First-principles data

(101) face of alpha-cristobalite SiO2 carrying 4.9 hydroxyls per square nanometre as single silanols, C atom (in a molecule with no bond to the surface; bonded to 3 H and N; one of 6 alike) of intact adsorbed SiH(NMe2)3, adsorbed at a surface density of 0.61 × 10¹⁴ per cm² | r2SCAN ΔSCF on r2SCAN+rVV10 geometries (remark: its lab check passed, but had no case like this) | C 1s XPS binding energy referred to the vacuum level of the surface before adsorption and calibrated to a single measured peak 290.85 eV